Calculated properties

Formula, Space group, Method, Result
Pd2AuAl3, P4/mmm, r²SCAN, spectral width of the indefinite-permittivity range 0.00 eV; average interband contribution to Im(ε) in the 800–2500 nm range 8.8
Sr2Ir4ZnGe3, P-4m2, r²SCAN, mean atoms-in-molecules (AIM) basin volume for Sr 16.8 Å3; mean atoms-in-molecules (AIM) basin volume for Ir 23.3 Å3; mean atoms-in-molecules (AIM) basin volume for Zn 13.0 Å3; mean atoms-in-molecules (AIM) basin volume for Ge 15.5 Å3
NaPb2PuBr8, P-1, r2SCAN+rVV10, density-of-states mass of conduction electrons 9.1 m0; Nc at room temperature 6.9e+20 cm^-3; separation between the lowest conduction band and the next one of the same spin 0.01 eV; opposite-spin CB edge relative to the overall CB minimum 1.56 eV; hole density-of-states effective mass 20 m0; effective density of states in the valence band at room temperature 2.2e+21 cm^-3
ScTiRu2, Fm-3m, r²SCAN, volume-normalised absorption cross-section of a small spherical particle in water over 400–700 nm 8.6 μm²/μm³; volume-normalised absorption cross-section of a small spherical particle in water over 700–1350 nm 6.2 μm²/μm³